Relaxed structures from a DFT study of a Ge dangling bond (backed by two Ge and one O) near the interface of Al2O3 on Ge(001)

They can include metastable forms and reference structures, such as a clean host or a free molecule. Learned potentials proposed many of the starting structures, and made any amorphous part.

A reaction's end (Al52Ge96H6NO90, net moment 1 μB), relaxed in r2SCAN:
245
Lattice="11.3521 0 0 0 11.3521 0 0.9681 0.4424 29.8057" pbc="T T T"
O 6.487 0.401 0.076
O 8.519 8.834 0.079
Ge 2.121 2.039 0.545
Ge 4.408 4.292 0.471
Ge 7.624 1.581 0.809
Ge 10.617 4.905 0.79
Ge 1.09 6.576 0.83
Ge 7.51 7.504 0.835
Ge 9.883 9.776 0.885
Ge 5.246 10.775 0.918
Ge 3.334 0.447 2.041
Ge 0.338 3.063 1.951
Ge 6.016 3.052 1.959
Ge 3.101 5.79 1.984
Ge 8.877 5.909 2.13
Ge 0.263 8.538 2.075
Ge 5.964 8.797 2.166
Ge 8.87 0.144 2.273
Ge 1.777 10.159 3.302
Ge 7.371 4.494 3.431
Ge 4.483 7.283 3.416
Ge 10.363 1.622 3.481
Ge 1.79 4.356 3.499
Ge 4.692 1.715 3.584
Ge 10.229 7.295 3.644
Ge 7.443 10.084 3.655
Ge 8.82 3.026 4.826
Ge 3.092 8.711 4.827
Ge 0.406 0.179 4.859
Ge 0.342 5.801 4.898
Ge 5.964 5.902 4.855
Ge 6.014 0.196 4.967
Ge 3.195 3.034 4.975
Ge 8.852 8.698 5.052
Ge 1.779 1.577 6.344
Ge 7.449 1.623 6.333
Ge 10.241 4.414 6.287
Ge 4.592 4.49 6.334
Ge 1.719 7.278 6.299
Ge 4.542 10.099 6.28
Ge 10.306 10.161 6.337
Ge 7.381 7.26 6.354
Ge 3.173 0.146 7.743
Ge 8.856 0.197 7.739
Ge 0.3 2.999 7.707
Ge 5.991 3.029 7.721
Ge 8.829 5.825 7.717
Ge 3.143 5.871 7.722
Ge 0.304 8.678 7.726
Ge 5.958 8.704 7.721
Ge 4.586 1.586 9.149
Ge 1.721 4.431 9.129
Ge 7.426 4.415 9.134
Ge 4.551 7.285 9.13
Ge 1.727 10.091 9.121
Ge 7.402 10.117 9.132
Ge 10.259 1.603 9.158
Ge 10.225 7.257 9.152
Ge 11.687 0.169 10.524
Ge 3.093 2.957 10.537
Ge 5.996 5.857 10.486
Ge 3.114 8.675 10.529
Ge 6.019 0.191 10.575
Ge 8.817 2.995 10.563
Ge 11.656 5.838 10.567
Ge 8.786 8.672 10.554
Ge 4.565 4.42 11.83
Ge 4.519 10.11 11.897
Ge 10.233 10.14 11.896
Ge 1.693 1.548 12.031
Ge 7.447 1.59 12.037
Ge 10.259 4.375 11.972
Ge 7.352 7.243 11.976
Ge 1.705 7.298 11.989
Ge 5.933 3.065 13.315
Ge 3.174 5.797 13.262
Ge 8.822 5.799 13.329
Ge 5.864 8.687 13.315
Ge 11.621 8.787 13.36
Ge 3.139 11.45 13.405
Ge 8.952 11.529 13.429
Ge 11.546 2.881 13.469
Ge 1.799 4.328 14.637
Ge 7.35 10.105 14.607
Ge 4.653 1.509 14.727
Ge 10.19 7.32 14.682
Ge 7.452 4.341 14.777
Ge 4.468 7.227 14.759
Ge 1.642 10.17 14.921
Ge 10.127 1.638 15.155
Ge 11.75 5.885 15.823
Ge 6.448 0.51 15.979
Ge 6.25 6.067 15.976
Ge 8.552 8.583 16.017
Ge 3.1 2.801 16.087
Ge 2.76 8.368 16.148
Ge 7.944 2.48 16.343
Ge 0.561 0.443 16.556
O 7.457 7.246 16.669
O 1.472 7.07 16.822
H 11.025 5.194 16.991
O 1.763 1.912 17.076
O 6.356 3.152 17.359
O 9.095 9.508 17.37
H 5.935 11.525 17.366
O 3.549 9.138 17.471
O 3.563 3.564 17.632
O 5.758 5.858 17.705
O 8.694 2.348 18.034
O 11.698 11.005 18.076
O 6.459 9.16 18.177
Al 5.23 4.232 18.371
Al 1.831 3.152 18.545
Al 6.585 7.352 18.519
Al 0.973 6.766 18.573
Al 4.767 9.18 18.669
O 1.665 5.096 18.801
Al 7.029 2.429 18.945
O 11.4 3.067 18.954
Al 8.326 9.377 18.964
O 5.74 1.317 19.223
O 1.253 8.325 19.199
O 10.73 6.215 19.311
O 8.119 7.584 19.375
Al 11.678 9.78 19.364
Al 9.855 2.233 19.494
O 5.042 7.68 19.555
O 6.608 3.969 19.719
O 4.349 4.773 19.809
O 10.04 9.174 19.824
O 4.438 10.404 19.901
Al 11.188 4.586 20.005
O 7.679 10.67 20.011
O 2.474 3.013 20.202
Al 5.997 11.311 20.185
O 8.092 1.888 20.305
Al 2.692 4.929 20.316
Al 9.764 7.441 20.301
O 10.25 0.704 20.512
O 9.75 3.747 20.649
O 1.341 10.7 20.676
Al 5.603 4.423 21.11
O 2.944 6.575 21.075
Al 3.077 10.477 21.06
Al 4.515 7.498 21.245
Al 8.546 0.322 21.29
O 1.04 4.97 21.271
Al 11.598 0.445 21.614
Al 8.376 3.13 21.553
O 5.631 6.116 21.683
O 11.149 7.386 21.699
Al 2.705 2.389 21.841
O 8.755 6.968 21.789
Al 1.379 6.623 21.904
O 3.424 0.651 22
O 4.551 3.29 22.038
O 3.502 9.001 21.984
O 6.231 11.509 21.968
O 6.221 8.504 22.062
O 0.941 1.899 22.288
O 7.24 4.201 22.327
Al 7.053 6.969 22.25
O 8.787 1.677 22.526
O 8.489 10.343 22.614
Al 4.882 0.6 23.041
Al 10.016 7.096 23.023
Al 6.748 9.878 23.023
O 11.231 10.892 23.117
O 2.548 3.259 23.463
O 1.687 6.716 23.573
Al 3.842 9.069 23.738
Al 4.267 3.469 23.78
O 7.375 6.426 23.922
Al 9.72 10.241 23.925
O 5.114 10.379 23.863
Al 0.866 2.697 24
Al 7.089 4.575 24.08
Al 8.836 1.832 24.23
O 10.35 5.772 24.196
O 9.973 8.448 24.15
O 4.793 1.833 24.289
O 4.423 7.585 24.332
O 10.265 2.882 24.398
O 5.283 4.767 24.507
Al 1.01 10.907 24.509
O 7.349 2.742 24.571
O 2.556 10.022 24.595
Al 12.094 5.913 24.689
O 7.159 9.112 24.741
O 1.293 1.231 24.997
O 8.98 11.567 24.953
O 0.842 4.229 25.15
Al 7.638 7.464 25.325
Al 9.911 4.389 25.363
Al 4.886 6.346 25.404
O 11.193 10.063 25.553
O 8.135 4.703 25.654
Al 10.692 8.254 25.912
Al 5.127 1.496 26.024
O 11.961 6.95 26.12
Al 6.366 9.974 26.103
O 6.526 0.39 26.185
Al 7.282 3.238 26.324
Al 3.185 10.136 26.32
O 3.697 0.574 26.45
O 6.333 6.893 26.429
O 9.019 7.64 26.389
O 2.758 3.091 26.609
Al 2.093 1.445 26.673
O 3.749 5.892 26.69
Al 8.372 11.679 26.687
O 5.626 2.99 26.809
O 4.822 9.541 26.754
Al 0.886 3.825 26.927
O 2.654 8.489 26.918
O 8.458 2.139 26.963
O 10.427 4.03 27.018
Al 2.083 6.797 27.235
O 7.859 9.961 27.248
O 1.655 10.999 27.19
Al 11.238 10.574 27.405
O 11.933 2.151 27.459
O 9.957 11.741 27.533
Al 3.459 4.345 27.573
O 10.683 8.912 27.632
Al 10.126 2.269 27.757
O 1.753 5.068 27.826
Al 8.95 8.694 27.903
Al 6.404 6.873 28.236
Al 3.768 8.533 28.35
H 6.061 11.29 28.318
H 5.907 9.691 28.831
O 6.251 5.264 28.87
O 7.984 7.533 28.906
O 5.266 7.925 28.947
O 2.556 7.27 28.953
H 4.613 10.66 28.996
N 5.657 10.672 29.014
Al 2.076 11.116 28.961
O 2.646 1.39 29.051
H 11.026 5.092 29.21
O 3.985 3.84 29.313
O 3.237 9.932 29.284
O 11.732 10.831 29.276
O 9.708 2.63 29.443

A reaction's end (Al52Ge96H6NO90, net moment 1 μB), relaxed in r2SCAN under constraints:
245
Lattice="11.3521 0 0 0 11.3521 0 0.9681 0.4424 29.8057" pbc="T T T"
O 6.592 0.307 0.137
O 8.532 8.819 0.075
Ge 4.371 4.272 0.514
Ge 2.107 2.011 0.56
Ge 7.649 1.561 0.827
Ge 10.651 4.938 0.755
Ge 1.156 6.596 0.795
Ge 5.151 10.792 0.755
Ge 7.518 7.514 0.872
Ge 9.888 9.782 0.888
Ge 0.332 3.072 1.933
Ge 6.026 3.04 1.952
Ge 3.096 5.78 2.037
Ge 0.29 8.545 2.049
Ge 3.344 0.449 2.058
Ge 8.906 5.914 2.127
Ge 5.902 8.841 2.093
Ge 8.893 0.149 2.299
Ge 1.786 10.171 3.296
Ge 7.386 4.495 3.417
Ge 4.508 7.296 3.412
Ge 10.383 1.632 3.492
Ge 1.767 4.344 3.514
Ge 4.694 1.726 3.59
Ge 10.251 7.308 3.631
Ge 7.408 10.087 3.613
Ge 8.825 3.027 4.825
Ge 5.979 5.906 4.846
Ge 3.101 8.716 4.818
Ge 0.421 0.183 4.863
Ge 0.339 5.809 4.907
Ge 6.014 0.2 4.962
Ge 3.197 3.039 4.982
Ge 8.837 8.709 5.015
Ge 7.451 1.626 6.328
Ge 10.239 4.418 6.291
Ge 4.596 4.502 6.329
Ge 1.726 7.287 6.295
Ge 7.392 7.265 6.344
Ge 4.544 10.104 6.279
Ge 10.294 10.167 6.316
Ge 1.788 1.578 6.353
Ge 3.179 0.146 7.749
Ge 8.857 0.2 7.734
Ge 0.302 3.002 7.708
Ge 5.991 3.033 7.715
Ge 8.83 5.83 7.718
Ge 3.147 5.88 7.719
Ge 0.296 8.684 7.712
Ge 5.963 8.707 7.713
Ge 4.59 1.591 9.15
Ge 1.724 4.436 9.126
Ge 7.423 4.419 9.132
Ge 4.555 7.291 9.128
Ge 10.228 7.263 9.149
Ge 1.721 10.092 9.116
Ge 7.404 10.12 9.128
Ge 10.259 1.606 9.156
Ge 11.685 0.172 10.523
Ge 3.093 2.959 10.534
Ge 5.995 5.86 10.485
Ge 3.111 8.678 10.524
Ge 6.021 0.193 10.573
Ge 8.815 2.998 10.56
Ge 11.657 5.841 10.564
Ge 8.786 8.675 10.551
Ge 4.564 4.422 11.83
Ge 4.516 10.113 11.893
Ge 10.231 10.142 11.896
Ge 1.691 1.551 12.03
Ge 7.447 1.591 12.037
Ge 10.258 4.378 11.97
Ge 7.351 7.245 11.974
Ge 1.705 7.3 11.988
Ge 5.931 3.066 13.315
Ge 3.172 5.798 13.263
Ge 8.819 5.799 13.328
Ge 5.859 8.688 13.311
Ge 11.62 8.788 13.359
Ge 3.136 11.452 13.403
Ge 8.949 11.53 13.431
Ge 11.542 2.882 13.467
Ge 1.794 4.329 14.637
Ge 7.346 10.105 14.607
Ge 4.649 1.51 14.725
Ge 10.186 7.321 14.681
Ge 7.451 4.34 14.778
Ge 4.465 7.229 14.76
Ge 1.641 10.169 14.921
Ge 10.123 1.639 15.157
Ge 11.744 5.885 15.823
Ge 6.441 0.508 15.98
Ge 6.247 6.066 15.975
Ge 8.548 8.582 16.019
Ge 3.094 2.8 16.087
Ge 2.756 8.366 16.151
Ge 7.939 2.477 16.345
Ge 0.556 0.44 16.555
O 7.455 7.243 16.672
O 1.465 7.068 16.826
H 11.017 5.194 16.991
O 1.758 1.909 17.077
O 6.349 3.151 17.362
O 9.092 9.502 17.375
H 5.922 11.519 17.363
O 3.542 9.133 17.478
O 3.555 3.563 17.634
O 5.752 5.857 17.705
O 8.685 2.342 18.039
O 11.692 11.001 18.077
O 6.456 9.157 18.177
Al 5.223 4.231 18.37
Al 1.823 3.146 18.544
Al 6.582 7.349 18.518
Al 0.964 6.764 18.574
Al 4.765 9.178 18.67
O 1.653 5.091 18.804
Al 7.021 2.428 18.948
O 11.393 3.059 18.956
Al 8.319 9.374 18.967
O 5.732 1.317 19.226
O 1.244 8.321 19.206
O 10.722 6.213 19.317
O 8.112 7.581 19.381
Al 11.669 9.777 19.364
Al 9.846 2.228 19.497
O 5.041 7.678 19.558
O 6.603 3.97 19.721
O 4.342 4.774 19.809
O 10.033 9.171 19.83
O 4.435 10.402 19.904
Al 11.182 4.582 20.005
O 7.671 10.666 20.015
O 2.466 3.01 20.203
Al 5.991 11.312 20.189
O 8.08 1.886 20.312
Al 2.684 4.923 20.316
Al 9.756 7.438 20.306
O 10.237 0.699 20.514
O 9.744 3.743 20.65
O 1.331 10.699 20.677
Al 5.596 4.426 21.109
O 2.935 6.567 21.075
Al 3.069 10.475 21.054
Al 4.503 7.491 21.241
Al 8.527 0.319 21.299
O 1.031 4.965 21.274
Al 11.587 0.443 21.613
Al 8.371 3.129 21.556
O 5.624 6.118 21.689
O 11.141 7.386 21.709
Al 2.696 2.386 21.841
O 8.749 6.964 21.797
Al 1.37 6.617 21.905
O 3.416 0.652 21.992
O 4.547 3.293 22.037
O 3.487 8.99 21.971
O 6.232 11.519 21.971
O 6.215 8.506 22.087
O 0.935 1.891 22.297
O 7.242 4.207 22.332
Al 7.046 6.972 22.258
O 8.791 1.676 22.528
O 8.469 10.338 22.631
Al 4.874 0.603 23.032
Al 10.009 7.091 23.031
Al 6.727 9.881 23.059
O 11.218 10.885 23.115
O 2.547 3.253 23.465
O 1.683 6.711 23.574
Al 3.83 9.064 23.721
Al 4.267 3.467 23.776
O 5.079 10.38 23.844
O 7.372 6.436 23.936
Al 9.71 10.235 23.926
Al 0.867 2.693 24.009
Al 7.095 4.575 24.084
Al 8.845 1.828 24.23
O 10.348 5.77 24.207
O 9.944 8.44 24.166
O 4.796 1.835 24.283
O 4.405 7.586 24.338
O 10.269 2.884 24.405
O 5.287 4.763 24.506
Al 0.996 10.911 24.503
O 7.358 2.74 24.566
O 2.535 10.013 24.577
Al 12.096 5.908 24.695
O 7.12 9.13 24.793
O 1.292 1.227 25.009
O 8.999 11.567 24.954
O 0.851 4.225 25.158
Al 7.655 7.494 25.324
Al 9.911 4.386 25.372
Al 4.891 6.34 25.388
O 11.201 10.051 25.557
O 8.132 4.697 25.666
Al 10.701 8.247 25.925
Al 5.137 1.48 26.012
O 11.972 6.941 26.126
Al 6.359 9.965 26.217
O 6.536 11.724 26.152
Al 7.289 3.217 26.316
Al 3.152 10.142 26.289
O 3.7 0.56 26.427
O 6.343 6.897 26.43
O 9.024 7.638 26.415
O 2.767 3.093 26.631
Al 2.1 1.445 26.694
O 3.764 5.895 26.685
Al 8.386 11.666 26.682
O 5.637 2.971 26.808
O 4.769 9.478 26.764
Al 0.891 3.831 26.937
O 2.584 8.52 26.943
O 8.463 2.126 26.965
O 10.429 4.032 27.025
Al 2.114 6.799 27.236
O 1.667 11.002 27.204
O 7.89 9.954 27.27
Al 11.253 10.571 27.41
O 11.939 2.158 27.469
O 9.972 11.737 27.526
Al 3.466 4.351 27.592
O 10.711 8.905 27.643
Al 10.132 2.262 27.765
O 1.761 5.081 27.831
Al 8.983 8.701 27.938
Al 6.504 6.816 28.198
Al 3.777 8.624 28.301
H 6.143 11.598 28.294
H 4.63 11.048 28.703
N 5.619 10.937 28.849
O 6.137 5.295 28.875
O 2.773 7.203 28.939
O 8.003 7.514 28.918
O 5.381 8.015 28.93
H 5.854 8.866 29.027
Al 2.088 11.088 28.988
O 2.645 1.372 29.052
H 11.024 5.107 29.193
O 3.971 3.822 29.336
O 11.732 10.84 29.278
O 9.71 2.629 29.446
O 3.217 9.891 29.358

A reaction's end (Al52Ge96H6NO90, net moment 1 μB), relaxed in r2SCAN:
245
Lattice="11.3521 0 0 0 11.3521 0 0.9681 0.4424 29.8057" pbc="T T T"
O 8.532 8.792 0.076
O 6.541 0.189 0.169
Ge 4.412 4.274 0.472
Ge 2.088 2.054 0.59
Ge 5.029 10.745 0.721
Ge 7.599 1.488 0.823
Ge 10.57 4.898 0.777
Ge 1.059 6.551 0.845
Ge 7.482 7.478 0.815
Ge 9.884 9.743 0.896
Ge 0.265 3.043 1.944
Ge 5.979 2.985 1.941
Ge 3.065 5.737 1.979
Ge 5.802 8.751 1.976
Ge 3.272 0.428 2.082
Ge 8.832 5.889 2.132
Ge 0.235 8.497 2.104
Ge 8.854 0.096 2.293
Ge 1.736 10.129 3.317
Ge 7.333 4.445 3.408
Ge 4.435 7.251 3.375
Ge 10.327 1.589 3.494
Ge 1.735 4.32 3.491
Ge 7.306 10.037 3.538
Ge 4.655 1.689 3.595
Ge 10.176 7.266 3.652
Ge 8.781 2.995 4.824
Ge 5.925 5.873 4.821
Ge 3.063 8.675 4.817
Ge 0.372 0.15 4.867
Ge 5.974 0.156 4.948
Ge 0.298 5.773 4.9
Ge 3.146 3.007 4.97
Ge 8.743 8.682 4.988
Ge 1.745 1.547 6.349
Ge 7.409 1.586 6.319
Ge 10.202 4.382 6.286
Ge 4.548 4.47 6.315
Ge 7.335 7.227 6.333
Ge 1.684 7.25 6.291
Ge 4.507 10.067 6.272
Ge 10.227 10.129 6.295
Ge 3.143 0.115 7.738
Ge 8.819 0.171 7.73
Ge 0.266 2.972 7.707
Ge 5.951 3.003 7.7
Ge 3.109 5.847 7.717
Ge 8.792 5.802 7.704
Ge 5.923 8.673 7.71
Ge 11.6 8.654 7.694
Ge 4.555 1.561 9.14
Ge 1.691 4.405 9.124
Ge 7.389 4.388 9.119
Ge 10.192 7.232 9.14
Ge 4.518 7.26 9.125
Ge 1.681 10.064 9.101
Ge 7.37 10.087 9.122
Ge 10.226 1.575 9.151
Ge 3.066 2.932 10.531
Ge 5.968 5.833 10.478
Ge 8.761 8.649 10.546
Ge 3.077 8.654 10.515
Ge 11.657 11.498 10.519
Ge 5.993 0.168 10.565
Ge 8.787 2.973 10.551
Ge 11.63 5.817 10.558
Ge 4.54 4.395 11.824
Ge 4.49 10.087 11.885
Ge 10.209 10.115 11.893
Ge 1.668 1.524 12.026
Ge 7.423 1.567 12.029
Ge 10.233 4.352 11.961
Ge 7.328 7.219 11.967
Ge 1.681 7.276 11.983
Ge 5.916 3.046 13.309
Ge 3.154 5.776 13.257
Ge 8.803 5.778 13.322
Ge 5.843 8.668 13.305
Ge 11.605 8.768 13.357
Ge 3.12 11.431 13.4
Ge 8.929 11.508 13.424
Ge 11.526 2.864 13.463
Ge 1.78 4.31 14.636
Ge 7.329 10.085 14.607
Ge 4.639 1.49 14.719
Ge 10.175 7.297 14.675
Ge 7.441 4.317 14.773
Ge 4.457 7.204 14.753
Ge 1.63 10.149 14.92
Ge 10.116 1.613 15.15
Ge 11.737 5.87 15.827
Ge 6.432 0.494 15.979
Ge 6.247 6.05 15.972
Ge 8.547 8.567 16.012
Ge 3.093 2.786 16.082
Ge 2.758 8.35 16.145
Ge 7.945 2.456 16.342
Ge 0.558 0.427 16.556
O 7.456 7.228 16.669
O 1.466 7.054 16.821
H 11.015 5.183 16.999
O 1.761 1.896 17.076
O 6.362 3.134 17.363
O 9.108 9.481 17.366
H 5.907 11.508 17.361
O 3.563 9.115 17.463
O 3.565 3.546 17.628
O 5.763 5.842 17.704
O 8.702 2.331 18.036
O 11.699 10.994 18.08
O 6.476 9.147 18.178
Al 5.238 4.215 18.366
Al 1.84 3.135 18.546
Al 6.601 7.336 18.516
Al 0.983 6.754 18.576
Al 4.781 9.164 18.662
O 1.673 5.082 18.804
Al 7.042 2.415 18.948
O 11.411 3.052 18.96
Al 8.345 9.358 18.963
O 5.757 1.299 19.227
O 1.27 8.315 19.197
O 10.745 6.203 19.322
O 8.133 7.566 19.382
Al 11.693 9.768 19.366
Al 9.866 2.22 19.499
O 5.059 7.667 19.552
O 6.621 3.956 19.721
O 4.363 4.768 19.801
O 10.057 9.157 19.827
O 4.456 10.385 19.9
Al 11.204 4.573 20.011
O 7.705 10.655 20.008
O 2.487 2.999 20.203
Al 6.02 11.287 20.179
O 8.106 1.877 20.31
Al 2.707 4.914 20.313
Al 9.78 7.428 20.311
O 10.268 0.694 20.525
O 9.762 3.738 20.653
O 1.36 10.691 20.675
Al 5.615 4.424 21.105
O 2.96 6.562 21.07
Al 3.095 10.466 21.057
Al 4.528 7.486 21.237
O 1.059 4.953 21.276
Al 8.558 11.665 21.295
Al 11.624 0.438 21.621
Al 8.387 3.123 21.557
O 5.648 6.114 21.689
O 11.176 7.375 21.71
Al 2.721 2.388 21.849
O 8.779 6.967 21.809
Al 1.401 6.602 21.912
O 3.445 0.644 21.993
O 4.545 3.313 22.032
O 3.519 8.987 21.987
O 6.262 11.495 21.96
O 6.244 8.496 22.079
O 0.966 1.889 22.305
O 7.252 4.195 22.333
Al 7.073 6.961 22.264
O 8.808 1.671 22.529
O 8.511 10.334 22.622
Al 4.909 0.586 23.021
Al 10.048 7.097 23.04
Al 6.771 9.866 23.045
O 11.283 10.879 23.129
O 2.568 3.25 23.484
O 1.736 6.69 23.576
Al 3.864 9.063 23.739
Al 4.289 3.478 23.776
O 7.397 6.417 23.938
Al 9.762 10.236 23.909
O 5.131 10.372 23.855
Al 0.892 2.691 24.024
Al 7.119 4.567 24.091
O 4.843 1.841 24.245
Al 8.883 1.828 24.23
O 10.391 5.788 24.226
O 10.022 8.459 24.158
O 10.305 2.886 24.4
O 4.45 7.606 24.391
O 5.308 4.762 24.528
Al 1.057 10.904 24.531
O 7.399 2.743 24.574
O 2.604 10.016 24.628
Al 12.141 5.923 24.716
O 7.182 9.093 24.766
O 9.069 11.563 24.947
O 1.318 1.228 25.032
O 0.862 4.236 25.181
Al 7.668 7.445 25.35
Al 9.959 4.388 25.378
Al 4.911 6.341 25.434
O 11.271 10.052 25.587
O 8.176 4.7 25.666
Al 10.737 8.266 25.927
Al 5.207 1.469 25.954
O 12.037 6.991 26.127
O 6.613 11.723 26.079
Al 6.457 9.964 26.155
Al 7.341 3.222 26.329
O 3.744 0.597 26.405
O 9.061 7.65 26.394
Al 3.259 10.147 26.351
O 6.356 6.895 26.455
O 2.774 3.106 26.648
Al 2.135 1.447 26.708
O 3.773 5.891 26.717
Al 8.447 11.661 26.671
O 5.703 2.914 26.818
O 4.927 9.658 26.921
O 8.506 2.112 26.965
Al 0.912 3.83 26.96
O 10.45 4.014 27.04
O 2.798 8.51 26.969
O 1.737 10.989 27.247
Al 2.142 6.84 27.267
O 7.92 9.976 27.278
Al 11.307 10.56 27.433
O 11.974 2.155 27.509
O 10.024 11.728 27.535
Al 3.444 4.37 27.614
O 10.729 8.903 27.653
Al 10.162 2.248 27.783
O 1.761 5.1 27.853
Al 8.994 8.688 27.93
H 5.241 10.807 28.084
Al 6.415 6.851 28.267
H 6.061 0.897 28.394
Al 3.837 8.582 28.482
N 5.36 11.602 28.75
H 4.454 0.727 28.788
O 6.283 5.224 28.878
O 8.016 7.493 28.884
O 2.52 7.339 28.988
O 5.265 7.829 29.045
Al 2.135 11.077 29.033
O 2.705 1.373 29.066
H 10.982 5.077 29.196
O 3.989 3.83 29.317
O 11.779 10.805 29.311
O 3.35 9.971 29.424
O 9.668 2.572 29.455
